Computed values

| Crystal | System | Functional | Remark | +2/+1 trap level above the GaN valence band edge [eV] |
|---|---|---|---|---|
| N dangling bond (backed by three Ga) with S in place of the N near the interface of SiO2 on the polar faces of GaN | interface 2 (SiO2 on N-polar GaN(000-1)), 1.0 Å into the GaN | TASK | one site in one model; one charge is only metastable; the defect moves or rebonds away from this site; the same calculation in HSE06 missed its lab check | -0.81 |